[GFN1-xTB (tight binding)] 2H-MoSSe [P63mc, #186] (remark: doubtful: it relaxed to a cell whose proportions differ from the given one's by over 8%): energy relative to the P-6m2 ordering with 35% unlike pairs = -0.382 meV atom⁻¹
[rVV10] NbSeTe [P3m1, #156] (remark: doubtful: it includes the strain energy of another functional's geometry): energy relative to the P-6m2 ordering with 35% unlike pairs = -1.797 meV atom⁻¹